First-principles data

formula  symmetry  system  functional  remark  result
RuCp2 adsorbed on β-Si3N4(10-10) with 4.5 NH2 and 4.5 NH per nm²  -  coverage 0.76 per nm², intact  r²SCAN+rVV10  -  distortion energy of the surface on adsorption 0.05 eV; adsorbate preparation energy 0.01 eV; interaction energy (E<sub>int</sub>) of the distorted fragments, adsorbate and surface -0.91 eV; nonlocal correlation contribution to the adsorption energy (dispersion) -0.60 eV
amorphous Ga-Zn mixed oxide with a molar Ga-to-Zn ratio of 5:1  -  O atom (of a hydroxyl; neighbours Ga at 1.89 Å (which has 5 O), Ga at 1.90 Å (5 O); H at 1.004 Å; 1.0 Å from the defect) at interstitial H (charge +1; as a hydroxyl; nearest metals Zn at 2.4 Å, Ga at 2.6 Å, Ga at 2.6 Å, Zn at 2.8 Å and Zn at 2.8 Å)  LAK with a full core hole on r²SCAN geometries  such values missed their lab check; a learned potential made the glass  change in oxygen K-edge X-ray absorption onset energy from that of the same atom without the defect 1.83 eV; O K-edge absorption centroid shift relative to the same atom without the defect 1.18 eV
non-crystalline In–Ga–Zn oxide with [In]:[Ga]:[Zn] = 3:2:1  -  In atom (bonded to 6 O and 1 H; to 6 O without the defect; 2.26 Å from the defect) at interstitial H (charge -1; as H on metal; nearest metals Ga at 1.6 Å, In at 2.3 Å, Zn at 2.7 Å, In at 2.8 Å and In at 3.3 Å)  DFT-r2SCAN  such values missed their lab check, which had only other elements; a learned potential made the glass; usually not the lowest form at this charge  C_Q(¹¹⁵In) -198 MHz; η (EFG) 0.15
antipolar orthorhombic (Pbca) ZrO2 with La on 6.25% of the cation sites and W on 3.12% of the cation sites  -  stress-free, one quasi-random Zr29La2WO64 cell  r²SCAN+rVV10  -  V per cation 34.27 Å^3
layered hexagonal ZnO, held flat, with Sn substituted on 2.08% of cation sites and 2.08% of cation sites left vacant for charge compensation  -  cell and ions relaxed to zero stress, single Zn<sub>46</sub>SnO<sub>48</sub> SQS cell  DFT-r2SCAN  not checked against measurements  energy relative to the wurtzite phase 86.8 meV per formula unit
C1 Hf1  No. 225  Na diffusion by exchange with a vacancy, replacing hafnium, with a hafnium-site vacancy as its partner  optB86b-vdW on r²SCAN geometries  not checked against measurements; a lower path may be missing; activation energies built on it missed their lab check  migration energy for three-dimensional diffusion 5.26 eV; highest saddle-point energy for solute jumps, relative to the most stable solute–vacancy pair 4.02 eV
the product complex of the gas-phase ligand exchange Ta(CH3O)5 + SiH2Cl2 → Ta(CH3O)4Cl + SiH2ClOCH3  -  singlet  PBE0-D3(BJ)//ωB97X-D3(BJ)  not checked against measurements  H − H(separated reactants) at 298 K -115.8 kJ mol⁻¹
Hf-O bond scission in Hf(OSiH<sub>3</sub>)<sub>2</sub>(OH)-OSiH<sub>3</sub> (Hf silicate cluster model) by H<sub>2</sub>O<sub>2</sub> in water without O-O bond cleavage  -  pathway with the entering group first bound to the metal, at 1 M etchant with 3 more explicit waters  B3LYP-D4/C-PCM  this method missed its lab check; the metal has fewer neighbors than in many solids, so may react far more easily than its film; the metal may hold too few waters; ωB97M-V's barriers on metals are below measured ones; forms with a further bridge, which can be much lower, were left out  ΔG(lower → upper point) at T = 25 °C using the barrier-determining pair from ωB97M-V 46.8 kJ mol⁻¹
α-Al<sub>2</sub>O<sub>3</sub>  No. 167  C–Ca complex (C<sub>Al</sub>–Ca<sub>Al</sub>), charge +1, spin 1/2, about C1 symmetry, nucleus: Al with 6 O at 1.80 to 2.00 Å, 1.8 Å from the atom with the most spin  r²SCAN on HSE06 geometries  a lower, rearranged state exists  quadrupole coupling constant C<sub>Q</sub>(²⁷Al) -6.09 MHz; spin density integrated over the atom's Voronoi cell -0.004 electrons
gaseous BH3(CO)  -  name: carbonyltrihydridoboron  binary-encounter-Bethe (BEB) theory on G0W0 levels//ωB97X-D3(BJ)  not checked against measurements  electron energy at the peak of the ionisation cross section 78 eV
Pd in place of one Ni atom 0.7 Å below the Ni-terminated δ-Ni2Si(100) surface  -  axes b < a < c  RPBE on rescaled rev-vdW-DF2 geometries  the same calculation in rev-vdW-DF2 missed its lab check on pure metals; the clean slab may be magnetic  incorporation energy of Pd in place of Ni with respect to crystalline Pd and ferromagnetic crystalline Ni -0.31 eV
the reaction cyclo[C(CH3)CHCCHCH]* → cyclo[C(CH2)CHCCHCH]* + H* on Al-terminated D023-ZrAl3(110)  -  -  rev-vdW-DF2  -  C-H bond length in the transition state (breaking bond) 2.04 angstrom; abs(ν<sub>imag</sub>) at the TS, rigid slab 263 1/cm; net charge on the adsorbate at the saddle point (Bader partitioning) -1.79 e; zero-point vibrational energy correction to the forward reaction barrier -0.16 eV
free-standing ZrO<sub>2</sub> slab (parent phase: monoclinic P21/c, orientation: (001), cation layers: 6)  -  2 × 1 lateral supercell, no passivation, Mg_Zr ×1 and V_O ×1 per 54 Å² cell, dopants in the outermost cation plane  r²SCAN on r²SCAN+rVV10 geometries  not checked against measurements  Mg substitution energy, rocksalt MgO consumed and monoclinic ZrO<sub>2</sub> produced 0.093 eV per Mg; E<sub>vac</sub> offset change vs. undoped film (dopant-side face − far face) -0.57 eV
cubic diamond (C)  -  Cr at a substitutional site (Cr<sub>C</sub>), neutral charge state, spin magnetic moment 2 μ<sub>B</sub>  HSE06 (partly with r²SCAN force constants) + T-matrix  not checked against measurements; leaves out scattering by the defect's spin or reorientation; from a small supercell, whose images affect the defect strongly  minimum resonant phonon-scattering frequency, sharp or broad, from the phase shifts δ(ω) 7.1 THz
near-interface V_O, SiO<sub>2</sub> on the polar faces of Al<sub>0.25</sub>Ga<sub>0.75</sub>N  -  5.6 Å into the amorphous SiO2 from interface 1, the metal face, (0001), of Al0.25Ga0.75N against SiO2, at a site bonded to 2 Si, Fermi level at the VBM of Al0.25Ga0.75N, against O2 molecules  HISS  one site in one model; not checked against measurements  E<sub>f</sub> (q = 0) 6.82 eV
amorphous In-Zn mixed oxide with a molar In-to-Zn ratio of 2:1  -  In atom (bonded to 5 O; 2.74 Å from the defect) at an O vacancy (charge 0; the missing O was bonded to 3 In and 1 Zn; nearest metals Zn at 1.8 Å, In at 1.8 Å, In at 2.5 Å, In at 2.7 Å and Zn at 3.8 Å)  HSE06 on r²SCAN geometries  such values missed their lab check, which had only other elements; a learned potential made the glass; the sign means little, as η is near 1  C_Q(¹¹⁵In) 305 MHz